First-principles data

Q: What does RPBE give for SnMgK2F6 (space group No. 12) (remark: doubtful: it includes the strain energy of another functional's geometry)?
A: The formation energy is -2.7 eV per atom.

Task: estimate the AM05 result for In4PAs3 (space group No. 25).
Answer: formation energy -0.2 eV per atom

Q: What does r2SCAN give for K2SiBrI5 (space group No. 107)?
A: The formation energy is -1.1 eV per atom.

In experiments on MgGeO3 (phase not stated), the formation enthalpy is -1208.3 kJ/mol (298 K).
Q: What does PBEsol give for MgGeO3 (space group No. 8) (remark: doubtful: it includes the strain energy of another functional's geometry)?
A: The formation energy is -2.0 eV per atom.

Q: What does PBE+U give for Li3Ni3OF7 (space group R3m)?
A: The formation energy is -2.5 eV per atom.

Task: estimate the revPBE+D3(BJ) result for AsGa3N4 (space group P3m1).
Answer: formation energy -0.1 eV per atom

Q: What does SevenNet-l3i5 (machine-learned potential) give for CoGe (space group No. 194)?
A: The formation energy is -0.1 eV per atom.

Q: What does PBEsol give for MoNbZrN3 (space group No. 11)?
A: The formation energy is -1.3 eV per atom.

Task: estimate the SevenNet-l3i5+D3(BJ) (machine-learned potential) result for AlGa2Y3N6 (space group No. 8).
Answer: formation energy -1.1 eV per atom

Q: What does PBE give for GeBiGaSe4 (space group No. 119)?
A: The formation energy is -0.2 eV per atom.

Task: estimate the PET-MAD-S 1.6 (machine-learned potential) result for a two-dimensional crystal of Nb2SeTe3.
Answer: formation energy -0.6 eV per atom

Q: What does PBEsol give for Al2Cd3O6 (space group No. 160)?
A: The formation energy is -1.8 eV per atom.

Q: What does optB88-vdW give for GaScYN3 (space group No. 12) (remark: doubtful: it includes the strain energy of another functional's geometry)?
A: The formation energy is -1.6 eV per atom.

Q: What does PBE give for Cd7S5Se2 (space group No. 160) (remark: doubtful: it includes the strain energy of another functional's geometry)?
A: The formation energy is -0.6 eV per atom.

Task: estimate the PBEsol result for Sn3Sb2 (space group No. 224).
Answer: formation energy 0.2 eV per atom

Experimentally, Pt3Hf (P63/mmc) has a formation enthalpy of -1.33 eV/atom (298 K).
Q: What does r2SCAN give for Ni3Ti-type Pt3Hf?
A: The formation energy is -1.2 eV per atom.

Task: estimate the r2SCAN result for Sn2GeSiTe8 (space group No. 47).
Answer: formation energy 0.2 eV per atom

Task: estimate the PBE result for TiTaC2 (space group R-3m) (remark: doubtful: it includes the strain energy of another functional's geometry).
Answer: formation energy -0.8 eV per atom

Task: estimate the PBEsol result for Ti7ZrSi8 (space group No. 47).
Answer: formation energy -0.6 eV per atom

Q: What does LDA give for InAg2 (space group No. 194) (remark: doubtful: it includes the strain energy of another functional's geometry)?
A: The formation energy is 0.0 eV per atom.

Task: estimate the PBEsol result for Sn2AgMg2 (space group No. 141).
Answer: formation energy -0.1 eV per atom

Q: What does PBEsol give for AuNiCu4Ga4 (space group P4mm)?
A: The formation energy is 0.0 eV per atom.

Q: What does PBEsol give for ReBeN2 (space group No. 194)?
A: The formation energy is -0.2 eV per atom.

Task: estimate the revTPSS result for ZrHfC2 (space group No. 123) (remark: doubtful: it includes the strain energy of another functional's geometry).
Answer: formation energy -1.1 eV per atom

Q: What does PBEsol give for Pb2SbTaO6 (space group Amm2)?
A: The formation energy is -1.7 eV per atom.

Task: estimate the PBE+D3 result for K2CaH2Br2 (space group P4/mmm) (remark: doubtful: it includes the strain energy of another functional's geometry).
Answer: formation energy -1.3 eV per atom

Q: What does SevenNet-l3i5 (machine-learned potential) give for TaSbO5 (space group No. 107)?
A: The formation energy is -1.9 eV per atom.

Q: What does PET-OMAD-S (machine-learned potential) give for GaInN2 (space group No. 8)?
A: The formation energy is -0.3 eV per atom.

Q: What does LDA give for MoNbSe3Te (space group No. 156) (remark: doubtful: it includes the strain energy of another functional's geometry)?
A: The formation energy is -0.7 eV per atom.

Q: What does PBEsol give for ScLa5O9 (space group No. 146) (remark: doubtful: it includes the strain energy of another functional's geometry)?
A: The formation energy is -3.5 eV per atom.

Q: What does MACE-MPA-0 (machine-learned potential) give for cubic spinel In2CdO4?
A: The formation energy is -1.6 eV per atom.

Task: estimate the MACE-MPA-0 (machine-learned potential) result for Al2NiW (space group No. 225).
Answer: formation energy 0.0 eV per atom